DFT results

crystal	symmetry	functional	volume [Å³/atom]
LaTiO2N	Pna21	r2SCANh	12.3